{"formula": "Ca₃Zn₂Ga", "sg": "P4/mmm", "xc": "PET-OMat-S (machine-learned potential)", "mean atomic volume [Å³ per atom]": 25}